Computed values

r2SCAN predicts that an O atom (bonded to 1 In, 1 Ga and 2 Zn; 3.96 Å from the defect) at interstitial H (charge +1; as a hydroxyl; nearest metals Ga at 2.3 Å, Ga at 2.7 Å, Zn at 2.7 Å, In at 2.8 Å and Zn at 3.0 Å) in a-InGaZnO₄ (cooling rate 270 K/ps) (remark: such values missed their lab check; a learned potential made the glass) has an oxygen-17 quadrupolar coupling C_Q of -3.04 MHz and an electric-field-gradient (EFG) asymmetry η of 0.51.